AMSET without the carriers' screening of phonons (r2SCAN's bands fitted to HSE06's, with spin-orbit coupling) run on B1 Ba3 Bi1 O3 (P63/mmc) finished: share of polar phonons in the pure crystal's scattering of holes at 900 K = 96 %, ratio of the best axis's peak power factor with holes at 900 K by AMSET to the worst axis's at that doping = 9.8, peak power factor with holes at 900 K by AMSET along the best axis = 8.3 μW/(cm K²), conductivity with 10¹⁹ holes per cm³ at 900 K by AMSET = 2 S/cm, mobility with 10¹⁹ holes per cm³ at 900 K by AMSET = 1 cm²/(V s)
HSE06 hybrid DFT run on Au2 Cd1 O4 (I41/amd) finished: lattice thermal conductivity along a at 300 K by the Boltzmann equation in HSE06 = 19.54 W/(m K), lattice thermal conductivity along b at 300 K by the Boltzmann equation in HSE06 = 19.54 W/(m K), lattice thermal conductivity along c at 300 K by the Boltzmann equation in HSE06 = 1.74 W/(m K), free path beyond which half of the heat is carried at 300 K by the Boltzmann equation in HSE06 = 55.7 nm, mean lattice thermal conductivity with one isotope of each element at 300 K by the Boltzmann equation in HSE06 = 13.66 W/(m K), share of the heat-carrying phonons' scattering that is by four-phonon collisions at 300 K by the Boltzmann equation in HSE06 = 12.2 %
HSE06+D3 run on C6 N4 O1 (P21/c) finished: calculated least direct gap = 6.06 eV, density = 1.45 g/cm³, energy above competing phases = 787 meV/atom
HSE06 hybrid DFT run on As2 O1 Sr4 (I4/mmm) finished: calculated least direct gap = 1.90 eV
r2SCAN meta-GGA run on Ba7 Cu5 (C2/m) finished: energy of formation = 0.1 eV/atom
r2SCAN meta-GGA run on Ca3 Li1 O6 Os1 (R-3c) finished: net moment = 0.0 μB/atom
r2SCAN meta-GGA run on Al2 B2 Mn3 (P2/m), wavelength: 532, thickness: 10 finished: least plasma energy over polarisations = 1.88 eV, ratio of the second-greatest to the greatest of the three principal plasma energies = 0.89, reflectance at 532 nm = 48 %, plasmonic quality −ε1/ε2 at 532 nm = 0.00, lightness L* = 75, redness a* = 1
phonons alone in r2SCAN, at 300 K run on O1 Ti6 (P-31m) finished: mean free path of electrons at 300 K in r2SCAN, with any correction for spin-orbit coupling = 3.0 nm, phonon-limited resistivity at 300 K in r2SCAN, with any correction for spin-orbit coupling = 66.87 μΩ cm
HSE06 hybrid DFT run on Ga2 Se5 (C2/m) finished: calculated band gap = 1.8 eV
r2SCAN meta-GGA run on Cu1 In1 Mg4 (C2/c), (31-1) facet finished: surface energy = 0.8 J/m2
r2SCAN meta-GGA run on Fe1 Ga3 Rh4 (P4/mmm) finished: density = 10.43 g/cm³, energy above competing phases = -3 meV/atom, cohesive energy = 4.99 eV/atom, states at Fermi level = 0.27 per eV per atom
Boltzmann equation in the hybrid HSE06 run on B2 Ce1 Ni1 O6 (R-3) finished: share of the lattice thermal conductivity that is tunnelling between modes at 300 K by the Boltzmann equation in HSE06 = 6.22 %, mean width of the phonons, as a share of their frequency, in HSE06 at 300 K = 2.3 %
r2SCAN+rVV10 run on As3 Cd2 Sb1 Sn2 (C2) finished: net moment = 0.0 μB/atom
r2SCAN meta-GGA run on Hg1 Mg2 Se5 Zn2 (C2), (221) facet finished: surface energy = 0.4 J/m2
r2SCAN+rVV10 run on Cd1 Hg1 Se1 Te1 (R3m), (10-14) facet finished: surface energy = 0.3 J/m2
DFT (PBEsol) run on Sc5S7 (C2/m) finished: net moment = 0.0 μB/atom
r2SCAN meta-GGA run on Ca1 Sr1 Zn1 (P4/nmm), (001) facet finished: work function = 2.8 eV
Boltzmann equation in r2SCAN run on Ca1 O5 Sr4 (I4/m), temperature: 450 finished: mean lattice thermal conductivity at 450 K by the Boltzmann equation in r2SCAN = 4.20 W/(m K), lattice thermal conductivity in its worst direction at 450 K by the Boltzmann equation in r2SCAN = 4.20 W/(m K), ratio of the best direction's lattice thermal conductivity to the worst's at 450 K by the Boltzmann equation in r2SCAN = 1.01, mean width of the phonons, as a share of their frequency, at 450 K by the Boltzmann equation in r2SCAN = 6.74 %, share of the lattice thermal conductivity that is tunnelling between modes at 450 K by the Boltzmann equation in r2SCAN = 10.30 %
r2SCAN, with independent particles run on Al1 Sc1 Y1 (P63/mmc) finished: film's extinction coefficient k at 193 nm = 2.37, film's refractive index n at 193 nm = 1.36, thickness for an optical density of 3 at 193 nm = 46 nm
r2SCAN meta-GGA run on N3 P1 Zn2 (Cmc21) finished: lattice thermal conductivity along a at 300 K by the Boltzmann equation in r2SCAN = 29.56 W/(m K), lattice thermal conductivity along b at 300 K by the Boltzmann equation in r2SCAN = 26.95 W/(m K), lattice thermal conductivity along c at 300 K by the Boltzmann equation in r2SCAN = 33.87 W/(m K), free path beyond which half of the heat is carried at 300 K by the Boltzmann equation in r2SCAN = 344.0 nm, mean lattice thermal conductivity with one isotope of each element at 300 K by the Boltzmann equation in r2SCAN = 31.56 W/(m K), share of the heat-carrying phonons' scattering that is by four-phonon collisions at 300 K by the Boltzmann equation in r2SCAN = 5.0 %
Boltzmann equation in r2SCAN+U run on LiVSiO4 (Pnma), temperature: 300 (remark: without scattering by spins) finished: mean lattice thermal conductivity at 300 K by the Boltzmann equation in r2SCAN+U = 7.38 W/(m K), lattice thermal conductivity in its worst direction at 300 K by the Boltzmann equation in r2SCAN+U = 5.51 W/(m K), ratio of the best direction's lattice thermal conductivity to the worst's at 300 K by the Boltzmann equation in r2SCAN+U = 1.53
AMSET without the carriers' screening of phonons (r2SCAN's bands fitted to HSE06's, with spin-orbit coupling) run on In2AlP3 (I-4m2) finished: mobility of electrons at 900 K by AMSET = 90 cm²/(V s), peak power factor with electrons at 900 K by AMSET = 42.5 μW/(cm K²), Seebeck coefficient with 10¹⁹ electrons per cm³ at 900 K by AMSET = -341 μV/K, peak figure of merit with electrons at 900 K for an assumed lattice = 1.07, mobility of electrons at 900 K by AMSET along the second-best axis = 108 cm²/(V s), rate at which polar phonons scatter electrons in the pure crystal at 900 K = 62.2 per ps
r2SCAN meta-GGA run on YAlSe3 (Pnma) finished: density = 5.47 g/cm³, energy above competing phases = 110 meV/atom, cohesive energy = 4.55 eV/atom
r2SCAN meta-GGA run on Cu2 Ge2 Nd1 (I4/mmm) finished: density = 7.94 g/cm³, energy above competing phases = -80 meV/atom, states at Fermi level = 0.24 per eV per atom